{"formula": "monoclinic As2Se3", "sg": "P21/c", "case": "interstitial F", "xc": "r²SCAN+rVV10 with HSE06 band edges", "remark": "a lower state may be missing", "zero-phonon energy for electron capture at a centre of charge 0 [eV]": 1.42, "Franck-Condon shift dFC for capture of an electron by a center of charge 0 [eV]": 0.32, "average vibrational quantum for electron capture by a centre of charge 0 [meV]": 26, "HR factor S, lower limit (e⁻ capture, charge state 0)": 12.5, "classical barrier for nonradiative electron capture in the 0 charge state [eV]": 0.92, "PL FWHM (300 K, electron capture, initial charge 0) [eV]": 0.32}
{"formula": "polar o-ZrO2 with 3.12% of the cations replaced by Ba and 1.56% of the O sites left vacant as compensation", "case": "(001)-oriented film at -2% biaxial strain, single Zr31BaO63 special quasirandom structure", "xc": "PBEsol", "remark": "not checked against measurements", "unit-cell edge length a [Å]": 5.170, "cell length b [Å]": 4.951, "unit-cell parameter c [Å]": 5.168}
{"formula": "electron-induced cleavage of a free MnCl(CO)3 molecule into neutral MnCl(CO)2, the CO⁺ fragment ion and 2 outgoing electrons", "xc": "PBE0-D3(BJ)//ωB97X-D3(BJ)", "remark": "not checked against measurements", "minimum energy thermochemically required for the reaction at 0 K [eV]": 14.74}
{"formula": "SiF2/NiSi(010) (Ni/Si-terminated, axis convention b < a < c)", "xc": "rev-vdW-DF2", "remark": "this method missed its lab check on binding energies; some starts fell apart, so it may be short-lived", "free energy of adsorption with harmonic vibrational contributions at 200 °C and 10 Pa [eV]": -0.86, "free energy of adsorption with harmonic vibrational contributions at 300 °C and 10 Pa [eV]": -0.60, "free energy of adsorption with harmonic vibrational contributions at 400 °C and 10 Pa [eV]": -0.35}
{"formula": "bixbyite In2O3", "sg": "Ia-3", "case": "C on O's site next to a vacancy of O, charge +1, spin 1/2, about C1 symmetry, nucleus: In with 4 O at 2.06 to 2.30 Å and 1 C at 2.12 Å, 2.12 Å from the atom with the most spin", "xc": "HSE06", "remark": "this charge is never the stable one; the isotropic part lacks core polarization", "smallest-magnitude principal value of the ¹¹⁵In hyperfine tensor [MHz]": -277, "A(¹¹⁵In) principal value (second largest in magnitude) [MHz]": -288, "¹¹⁵In hyperfine A-tensor eigenvalue with the largest absolute value [MHz]": -292}
{"formula": "amorphous In-Ga-O with In:Ga = 1:2", "case": "Ga atom (bonded to 5 O; to 4 O without the defect; 3.50 Å from the defect) at an O vacancy (charge 0; the missing O was bonded to 2 In and 2 Ga; nearest metals Ga at 1.8 Å, In at 1.8 Å, Ga at 2.2 Å, In at 2.8 Å and Ga at 3.5 Å)", "xc": "r2SCAN", "remark": "such values missed their lab check; a learned potential made the glass; includes a lasting rearrangement of the glass", "⁷¹Ga QCC (C_Q) [MHz]": -18.8, "electric-field-gradient (EFG) asymmetry η": 0.34}
{"formula": "gallium mononitride (GaN)", "case": "Be replacing Ga (Be_Ga), M_tot = 1 μ_B at q = 0, M_tot = 0 μ_B at q = -1", "xc": "DD-r²SCAN", "remark": "this level is far from its measurements; from an extrapolated curve; such barriers missed their lab check, and real ones can be far lower", "Marcus activation energy for electron capture by the defect in charge state 0 [eV]": 0.72, "ΔEb for hole capture, q = -1 (classical, from potential energy curves along the configuration coordinate) [eV]": 0.04, "ΔEb for h⁺ capture (Marcus), initial charge state -1 [eV]": 0.04}
{"formula": "excess Al atom in non-crystalline TaB2", "case": "optimized from starting points in the largest free-volume pockets, avg. over sites", "xc": "r2SCAN", "remark": "a learned potential made the glass", "Al Bader charge in the transition state for the lowest-barrier migration hop [e]": 2.01, "atoms-in-molecules (AIM) volume of Al at the saddle of the easiest diffusion jump [Å^3]": 5.4, "μ(Al) at the saddle point, lowest-barrier hop [Bohr magnetons]": 0.0, "distance from Al to its nearest atom at the easiest hop's saddle [Å]": 2.03}
{"formula": "an N dangling bond (backed by three Ga) with S in place of the N near the interface of Al2SiO5 on GaN(0001)", "case": "1.2 Å into the GaN from interface 2, the N face, (000-1), of GaN against Al2SiO5", "xc": "HSE06", "remark": "one site in one model; one charge is only metastable; this method missed its lab check", "trap energy ET − EV for the +2/+1 transition, with respect to the GaN valence band [eV]": -0.16}
{"formula": "amorphous Al2O3 surface bearing 7.2 OH groups per nm²", "case": "reaction OH* + CF3COOH → O2CCF3* + H2O, lateral cell area 1.11 nm², under 10 Pa of gas", "xc": "transition-state theory on rev-vdW-DF2//r²SCAN+rVV10", "remark": "this method missed its lab check on sticking probabilities; no saddle was found; one patch of a glass that a learned potential made; the slab has a lower form; with estimated vibrations", "log10(r_net / s⁻¹) per site at 150 °C, competing reactions neglected": 0.5, "log10(r_net / s⁻¹) per site at 250 °C, competing reactions neglected": 0.8, "log10(r_net / s⁻¹) per site at 350 °C, competing reactions neglected": 0.9, "log10(r_net / s⁻¹) per site at 450 °C, competing reactions neglected": 1.0}
{"formula": "oxidative addition RhCl(CO)2(g) + H2(g) → RhH2Cl(CO)2(g)", "xc": "PW6B95-D3(BJ)//ωB97X-D3(BJ)", "remark": "the same calculation in ωB97M-V missed its lab check on transition metals' reaction enthalpies; a species has a lower, rearranged form", "enthalpy of reaction at 298 K [kJ/mol]": -19.1}
{"formula": "Si0.5Ge0.5(100)-(2×1):H surface with one H bonded to each dimer atom", "case": "recoil ejection of GeH from the surface, kick 25° from the outward normal at a random open azimuth to the group GeH as a whole, which has 2 Ge-Ge and 1 Ge-Si bonds to the surface and whose Ge lies 1.45 Å below the highest atom, 1.22 nm² cell at 0 K", "xc": "r2SCAN", "remark": "not checked against measurements", "unrelaxed removal energy of neutral GeH (all atoms fixed) [eV]": 6.03}
{"formula": "anatase cell of 8 TiO2 units with 3 of its titanium atoms replaced by hafnium", "case": "one special quasirandom structure, stress-free, space group P2", "xc": "DD-PBE0 on r²SCAN+rVV10 geometries", "remark": "not checked against measurements", "theoretical electronic band gap [eV]": 3.90}
{"formula": "LiF(100)", "case": "reaction Li* + F* + CH3OH(g) → Li(OCH3)* + HF(g) at a top Li atom (originally bonded to 5 F), 1.18 nm² cell", "xc": "ωB97M-V//r²SCAN+rVV10", "remark": "not checked against measurements", "energy of reaction for ligand uptake [eV]": 1.00}
{"formula": "amorphous SiO2 with 4.1 OH per nm²", "case": "band of the bend of OH bonded to Si (mixed with the motion of the slab's own bonds; Si-O stretch of OH bonded to Si; the 3rd highest in wavenumber of 4 such; one mode per cell) at the reacting site before the step O-H* + Hf(NEtMe)4 → O-Hf(NEtMe)3* + HNEtMe, 1.5 nm² cell", "xc": "PBEsol", "remark": "not checked against measurements; one small patch, and a learned potential made the glass; less sure, as it couples to atoms that were held; rough, from few k-points", "per-cell infrared absorption intensity summed over x and y in the surface plane [km/mol]": 190}
{"formula": "aluminium nitride (AlN)", "case": "Ag interstitial (Ag_i), each chemical potential set to the energy per atom of the pure element", "xc": "rev-vdW-DF2 with HSE06 band edges", "remark": "a lower state may be missing; not checked against measurements", "defect formation energy E^f for a mid-gap Fermi level [eV]": 7.73, "most stable charge state with the Fermi level at midgap [e]": 1}
{"formula": "beta-trisilicon tetranitride", "case": "Rh interstitial (Rh_i), M_tot = 1 μ_B at q = 0, M_tot = 0 μ_B at q = -1", "xc": "HSE06", "remark": "such values missed their lab check", "relaxation energy in charge state 0, from the equilibrium geometry of charge state -1 [eV]": 1.05, "electron–phonon coupling strength (Huang–Rhys factor) in charge state 0, from the geometry of charge state -1": 48, "ħΩ (charge 0, 0/-1 configuration coordinate) [meV]": 18, "relaxation energy in charge state -1, from the equilibrium geometry of charge state 0 [eV]": 1.23, "electron–phonon coupling strength (Huang–Rhys factor) in charge state -1, from the geometry of charge state 0": 48, "ħΩ (charge -1, 0/-1 configuration coordinate) [meV]": 22}
{"formula": "the aqueous cleavage of the Si-O bond of Si(OH)3-OSi(OH)3 (a cluster model of SiO2) by water", "case": "no further explicit waters, etchant at 1 mol/L, associative path", "xc": "PBE0-D3(BJ)/SMD//B3LYP-D4", "remark": "this method missed its lab check", "activation free energy at 25 °C (largest rise from the reactants or any earlier minimum) [kJ/mol]": 134.2, "log10(k_Eyring/s⁻¹) per bond at 25 °C in pure water": -10.7}
{"formula": "wurtzite AlN co-doped with Zn (25% of cation sites) and Sn (25% of cation sites)", "case": "cell and ions relaxed to zero stress, one Al24Zn12Sn12N48 SQS cell, single ferroelectric domain", "xc": "LDA", "remark": "the same calculation in r2SCAN+rVV10 missed its lab check", "33 component of the piezoelectric strain tensor d [pm/V]": 6.3, "31 component of the piezoelectric strain tensor d [pm/V]": -3.0, "15 component of the piezoelectric strain tensor d [pm/V]": -5.5, "d33,f of a substrate-clamped film along the c axis [pm/V]": 4.40}
{"formula": "reaction SnF(NH2)2⁺(g) → SnF(NH2)⁺(g) + NH2(g)", "xc": "ωB97M-V//ωB97X-D3(BJ)", "remark": "not checked against measurements", "ΔE of dissociation at 0 K [eV]": 2.62}
{"formula": "bare C54-phase TiSi2(001)", "case": "surface Si atom (bonded to 2 Si and 4 Ti, and to O of the adsorbate; level with the adsorbate-free surface's top heavy atom) beside intact adsorbed O2, at a coverage of 0.64/nm²", "xc": "r²SCAN on r²SCAN+rVV10 geometries", "remark": "the thin slab distorts; the surface is metastable, as it has a lower form; at best metastable, as a reacted form is lower", "Bader effective charge of silicon in the ground state [e]": 0.32, "Bader charge of Si with the core hole (hole charge included) [e]": -0.22}
{"formula": "Si atom adsorbed on the Al-terminated Al3Ta(110) surface", "xc": "rev-vdW-DF2", "net Bader charge of the adsorbate [e]": -1.19, "adsorbate-induced work function change, one adsorbate per 1.4 nm² [eV]": 0.05, "largest harmonic frequency of the adsorbed species [cm^-1]": 265}
{"formula": "gaseous WF(NH2)", "case": "name: amidofluorotungsten", "xc": "PBE0-D3(BJ)//ωB97X-D3(BJ)", "remark": "not checked against measurements; a ground state's spin is unsure", "IP_vert [eV]": 7.39, "AIE [eV]": 7.24, "EA_vert [eV]": 0.33, "EA_ad [eV]": 0.88}
{"formula": "gaseous IrOF3", "case": "name: trifluorooxoiridium", "xc": "ωB97M-V//ωB97X-D3(BJ)", "E(triplet) − E(singlet) [eV]": 0.30}
{"formula": "gas-phase reaction Al(dmamp)3 → Al(dmamp)2 + dmamp", "case": "dmamp: 1-dimethylamino-2-methyl-2-propoxo", "xc": "a collision-limit estimate on ωB97M-V//PBE0-D3(BJ)", "remark": "not checked against measurements", "common logarithm of an upper bound on the high-pressure-limit rate constant in s⁻¹ at 200 °C": -36.5, "common logarithm of an upper bound on the high-pressure-limit rate constant in s⁻¹ at 300 °C": -26.3, "common logarithm of an upper bound on the high-pressure-limit rate constant in s⁻¹ at 400 °C": -19.2}
{"formula": "a 3-layer stack of BN in Ab Ca Ab stacking", "case": "sites lettered from the bottom, anions in capitals, doped by two symmetric gates, carriers at 300 K, atoms held fixed", "xc": "rev-vdW-DF2 with spin-orbit coupling", "remark": "not checked against measurements", "p_1/p_tot (layers numbered from the bottom) at hole doping p_tot = 3×10¹³ cm⁻²": 0.31, "p_2/p_tot (layers numbered from the bottom) at hole doping p_tot = 3×10¹³ cm⁻²": 0.39, "p_3/p_tot (layers numbered from the bottom) at hole doping p_tot = 3×10¹³ cm⁻²": 0.31, "p_1/p_tot (layers numbered from the bottom) at hole doping p_tot = 1×10¹³ cm⁻²": 0.20, "p_2/p_tot (layers numbered from the bottom) at hole doping p_tot = 1×10¹³ cm⁻²": 0.61, "p_3/p_tot (layers numbered from the bottom) at hole doping p_tot = 1×10¹³ cm⁻²": 0.20}
{"formula": "hafnium zirconate (HfZrO4)", "sg": "Cmmm, no. 65", "case": "Na replacing Hf (Na_Hf), each chemical potential set to the energy per atom of the pure element", "xc": "rev-vdW-DF2 with HSE06 band edges", "remark": "not checked against measurements", "defect formation energy E^f for a mid-gap Fermi level [eV]": 6.76, "most stable charge state with the Fermi level at midgap [e]": -3}
{"formula": "Y-doped monoclinic HfO2 (P21/c) with Y on 6.25% of cation sites and charge-compensating vacancies on 1.56% of O sites", "case": "lattice-matched to the polar phase's (111) plane under +1% biaxial strain, own minimum-energy orientation, cation disorder from a single Hf30Y2O63 SQS", "xc": "r²SCAN+rVV10", "average AIM (Bader) charge of Y [e]": 2.22, "average AIM (Bader) charge of Hf [e]": 2.71, "average AIM (Bader) charge of O [e]": -1.36}
{"formula": "P63mc 4H-SiC with 2.78% Al occupancy of the Si sublattice (1.3×10²¹ cm⁻³)", "case": "periodic array of neutral dopants, site beside 4 C (hexagonal), at the undoped r2SCAN lattice, site symmetry 3m", "xc": "r2SCAN", "remark": "not checked against measurements; another form is close in energy, and other methods may prefer it", "⟨dNN⟩ around Al [Å]": 1.973, "smallest interatomic separation between Al and its nearest neighbors (NN) [Å]": 1.966, "longest first-neighbour distance around the aluminum atom [Å]": 1.975, "displacement Δr of Al relative to the host lattice site [Å]": 0.01, "mean radius R1 of the replaced atom's first coordination shell in the dopant-free host [Å]": 1.888, "average linear lattice strain if the cell were allowed to relax [%]": 0.156}
{"formula": "glassy InGaZnO4", "case": "Zn atom (bonded to 4 O; 2.35 Å from the defect) at interstitial H (charge +1; as a hydroxyl; nearest metals Zn at 2.3 Å, Zn at 2.6 Å, Zn at 2.6 Å, Zn at 2.7 Å and Ga at 2.8 Å)", "xc": "HSE06 on r²SCAN geometries", "remark": "such values missed their lab check; a learned potential made the glass", "electric quadrupole interaction constant C_Q(⁶⁷Zn) [MHz]": -18.5}
{"formula": "a free-standing (010) film of 6 cation layers cut from monoclinic (P21/c) ZrO2", "case": "with 1 × (O replaced by NH) on each face per 27 Å² cell", "xc": "one-shot HSE06 on r²SCAN+rVV10 orbitals and geometries", "remark": "not checked against measurements; sensitive to the arrangement of H; the k-mesh can miss a band edge", "mean ionization potential (IP) of the top and bottom surfaces [eV]": 6.95, "mean of the top- and bottom-surface EAs [eV]": 2.57, "theoretical electronic band gap (counting any surface states) [eV]": 4.38}
{"formula": "TiN(111) with a mixed O/OH termination (O:OH = 2:1) filling all sites of the next N layer", "case": "C atom (in C6H19N2Si, which has no bond to the surface; bonded to 3 H and N; C-N 1.46 Å) of reacted SiMe2(NMe2)2 (turned into C6H19N2Si (with H from the slab, with no bond to the surface)), at a coverage of 1.08/nm²", "xc": "RPBE ΔSCF on r²SCAN+rVV10 geometries", "remark": "not checked against measurements; an idealized termination; other products may be lower; the hole is probably overscreened in this small cell; a charge-transfer final state, so the main line may lie higher", "C 1s core-level shift relative to C bonded to 3 H and N in gas-phase SiMe2(NMe2)2 after adding the work function of the adsorbate-free surface [eV]": -0.57}